Simulation summary

initially unpassivated rhodium (100) surface with iodine adsorbed to an areal density of 7.0 atoms/nm², removal of one surface atom as Rh(g), 1.15 nm² cell by r2SCAN+rVV10 (remark: not checked against measurements; an upper bound; r2SCAN+rVV10's magnetism here may be an artefact) → lowest removal energy found among the sites, with any ligands supplied by the surface 6.00 eV
bilayer of HfSSe (S-Hf-Se from the bottom) on GaSe sliding from AbbA BcA to AbbA CaB stacking, sites lettered from the bottom, anions in capitals, strained to a common lattice by r2SCAN+rVV10 (remark: not checked against measurements) → interlayer binding energy (in AbbA BcA stacking) 15.95 meV/Å², sliding energy barrier out of the AbbA BcA stacking 19.14 meV per unit cell, sliding barrier per area (out of AbbA BcA stacking) 1.597 meV/Å², sliding energy barrier from AbbA CaB stacking 7.22 meV per unit cell
HfSiO4 (I41/amd), Ni on Hf's site, charge -1, spin 3/2, about Cs symmetry, nucleus: O with 1 Si at 1.62 Å, 1 Hf at 2.10 Å and 1 Ni at 2.13 Å, 2.13 Å from the atom with the most spin, mean of 2 alike by PBEsol on HSE06 geometries → isotropic part of the ¹⁷O hyperfine tensor -16.3 MHz, ¹⁷O dipolar hyperfine coupling T (A∥ = a_iso + 2T) -9.81 MHz, C_Q(¹⁷O) 3.97 MHz, atomic spin population (Voronoi partitioning) 0.173 electrons
zinc-blende GaP (F-43m), interstitial Ga, net spin 1 μB at charge +2 and 0 μB at charge +1, in a metastable form at charge +1 by HSE06 (remark: such values missed their lab check) → E_rel (q = +2, from the q = +1 geometry) 0.12 eV, S (q = +2, from the q = +1 geometry) 3.5, 1D effective phonon energy ħΩ, charge +2, +2/+1 CCD 33 meV, E_rel (q = +1, from the q = +2 geometry) 0.11 eV, S (q = +1, from the q = +2 geometry) 3.3, 1D effective phonon energy ħΩ, charge +1, +2/+1 CCD 33 meV
amorphous In-Ga-Zn oxide (In:Ga:Zn = 2:1:1), Ga atom (with a share of the trapped electrons; neighbours O at 1.90, 1.91 and 1.96 Å; nearest metal In at 2.80 Å; 1.46 Å from the defect) at an O vacancy holding one H (charge -1; as H on metal; the missing O was bonded to 1 In, 1 Ga and 1 Zn; nearest metals Ga at 1.5 Å, In at 1.8 Å, Zn at 2.1 Å, In at 3.6 Å and In at 3.6 Å) by r2SCAN (remark: such values missed their lab check; a learned potential made the glass; it may ionize in a larger cell; metals trap two of the electrons, and in HSE06 such forms are almost never as stable as charge +1) → ⁷¹Ga NMR quadrupolar coupling parameter C_Q -20.8 MHz, asymmetry parameter of the nuclear quadrupole interaction 0.51
GaAl7N8 (Cm, No. 8), interstitial Pd atom (Pd_i), an ordered alloy by HSE06 → d_min(Pd–N), q = +3 2.12 Å, d_min(Pd–N), q = +2 2.09 Å, d_min(Pd–N), q = +1 2.02 Å, d_min(Pd–N), q = 0 2.02 Å, d_min(Pd–N), q = -1 2.00 Å, d_min(Pd–N), q = -2 2.00 Å
interstitial H in amorphous In-Ga-Sn-Zn oxide (In:Ga:Sn:Zn = 2:1:1:2), charge -1, as a hydroxyl whose O is bonded to Sn at 2.06 Å, In at 2.40 Å, with the next O 1.85 Å from H by r2SCAN (remark: a learned potential made the glass; this method's wavenumbers just missed their lab check) → harmonic vibrational frequency of the O-H stretch 3449 cm-1, r(O–H) 0.978 Å, Bader net charge on hydrogen 0.60 e
interstitial H near the Si3N4/GaN(1-100) interface, 1.3 Å into the amorphous Si3N4 from interface 2, bonded to 1 N at charge +1, bonded to 1 Si at charge -1, Fermi level at the VBM of GaN, against H2 molecules by HSE06 (remark: one site in one model; its depth differs with its charge; not checked against measurements) → formation energy (q = +1) -3.30 eV